ScBiAlGaO6 (R3) was studied in B3LYP (remark: doubtful: it includes the strain energy of another functional's geometry), where its excess enthalpy over a mechanical mixture of R3 ScBiAl2O6 and R3 ScBiGa2O6 equals 9.302 meV atom⁻¹.